r2SCAN+U run on tetragonal Cr3O4 (chromium(II,III) oxide) [I4_1/amd, tetragonal] finished: E_f = -2.18 eV atom⁻¹; vs lab value: Cr3O4 (phase not stated): formation enthalpy -1417.5 kJ/mol, or -2.0987 eV/atom (298 K)
r2SCAN run on trigonal Ta2CSe2 [P-3m1, trigonal] finished: E_f = -0.90 eV atom⁻¹
r2SCAN run on cubic yttrium telluride (Y3Te4) [I-43d, cubic], non-spin-polarized finished: E_f = -1.53 eV atom⁻¹
r2SCAN+rVV10 run on trigonal Ag2ZnTeI2 [P3m1, trigonal] finished: E_f = -0.33 eV atom⁻¹
r2SCAN+rVV10 run on monoclinic TaWO5(OH) [Cm, monoclinic] finished: E_f = -2.40 eV atom⁻¹
r2SCAN+U run on monoclinic sodium molybdenum fluoride (NaMoF6) [C2/m, monoclinic] finished: E_f = -2.80 eV atom⁻¹
r2SCAN run on orthorhombic TaB (tantalum monoboride) [Cmcm, orthorhombic] finished: E_f = -0.89 eV atom⁻¹
r2SCAN run on tetragonal manganese iron arsenide (MnFe2As) [P4/mmm, tetragonal] finished: E_f = -0.07 eV atom⁻¹
PBE run on triclinic NaLiW2N2F8 [P1, triclinic] finished: E_f = -2.24 eV atom⁻¹
r2SCAN run on tetragonal niobium silicide (Nb3Si2) [P4/mbm, tetragonal] finished: E_f = -0.70 eV atom⁻¹
r2SCAN+rVV10 run on triclinic Rb3(NO2)I2 [P1, triclinic] finished: E_f = -1.35 eV atom⁻¹
optB86b-vdW run on rhombohedral Hg3PoF6 [R-3, rhombohedral] finished: E_f = -1.58 eV atom⁻¹
r2SCAN run on tetragonal Zr-In compound ZrIn3 [I4/mmm, tetragonal] finished: E_f = -0.34 eV atom⁻¹
r2SCAN+rVV10 run on rhombohedral AgNbO3 (silver niobate) [R-3, rhombohedral] finished: E_f = -2.11 eV atom⁻¹
r2SCAN run on Li2ZrS3 [C2/c] finished: E_f = -1.71 eV atom⁻¹
r2SCAN+rVV10 run on tetragonal thorium cobalt silicide (ThCo2Si2) [I4/mmm, tetragonal] finished: E_f = -0.75 eV atom⁻¹